crystal & space group & case & method & remark & result \\
\hline
tetragonal AlAs$_2$Tl & P4/mmm, no. 123 & at 3 GPa & PBE+D3(BJ) & doubtful & D(E) averaged from about 0.2 eV below to about 0.2 eV above E$_F$ 0.366 states/eV per atom \\
Hg2AsI & R3m & +1.6% biaxial strain in the (0001) plane & DFT (PBEsol) & - & D(E) averaged from about 0.2 eV below to about 0.2 eV above E$_F$ 0.087 states/eV per atom; elastic strain energy 4.399 meV per atom; avg. in-plane stress (+ = tension) 1.288 GPa \\
tetragonal Al$_2$CoRh & P4/mmm, no. 123 & at 12 GPa & DFT (PBEsol) & - & D(E) averaged from about 0.2 eV below to about 0.2 eV above E$_F$ 0.361 states/eV per atom; spin polarisation in the vicinity of the Fermi level 13.18 %; maximum atom-resolved spin moment 0.184 Bohr magnetons \\
orthorhombic O$_3$PbPd$_2$ & Cmmm, no. 65 & at 8 GPa & DFT (r2SCAN) & - & D(E) averaged from about 0.2 eV below to about 0.2 eV above E$_F$ 0.573 states/eV per atom \\
AlB2-type B$_2$Nb & P6/mmm, no. 191 & - & AM05 & - & D(E) averaged from about 0.2 eV below to about 0.2 eV above E$_F$ 0.325 states/eV per atom; average v$_F$ 8.426 10⁵ m/s \\
SeSnTe & - & two-dimensional structure, lattice fixed to that of WSeTe & DFT (r2SCAN) & - & D(E) averaged from about 0.2 eV below to about 0.2 eV above E$_F$ 0.376 states/eV per atom \\
trigonal AlCTaTi & P$\bar{3}$m1, no. 164 & - & DFT (PBE) & - & D(E) averaged from about 0.2 eV below to about 0.2 eV above E$_F$ 0.267 states/eV per atom \\
tetragonal O$_4$TiV & I$\bar{4}$m2, no. 119 & +3.6% biaxial strain parallel to (001) & DFT-LDA & - & D(E) averaged from about 0.2 eV below to about 0.2 eV above E$_F$ 0.591 states/eV per atom; spin polarisation in the vicinity of the Fermi level 90.17 %; maximum atom-resolved spin moment 0.984 Bohr magnetons \\